Simulation summary

At the r²SCAN+rVV10 level, an O atom (in C5H5MgO3; bonded to C and O; accepting an H bond from O; one of 2 alike) of the adsorbed product of the step O-Mg(C5H5)* + O3 → O-Mg(C5H5O3)* (earlier: MgCp2 binds at O-H and loses Cp as CpH) on α-cristobalite SiO2(101) surface with 4.9 single silanol groups per nm² (coverage = 0.61/nm2) (remark: the product may have lower forms) shows a bond length O-C of 1.46 Å, a bond length O-O of 1.48 Å, a hydrogen-bond length from H to its acceptor (accepted from O) of 1.79 Å and a height above the adsorbate-free surface's top heavy atom of 1.5 Å.